GGA-PBE predicts that orthorhombic MgCdZn2O4 [Amm2, no. 38] (+2.4% (001) biaxial strain) has a mean atomic volume of 14 Å³ per atom.

GGA-PBE predicts that cubic ZnTe [F-43m, no. 216] (uniaxial strain ∥ [110]: -4.5%, transverse dimensions constant) has a lowest ω_opt(Γ) (< 0 if imaginary) of 178.2 cm⁻¹.

rSCAN predicts that orthorhombic Ba8Pb2AsP [Amm2, no. 38] (remark: doubtful: it includes the strain energy of another functional's geometry) has a formation energy per atom of -0.7 eV/atom.

SevenNet-l3i5 (machine-learned potential) predicts that monoclinic InGaAlAs3 [Cm, no. 8] has a lowest ω_opt(Γ) (< 0 if imaginary) of 67.49 cm⁻¹.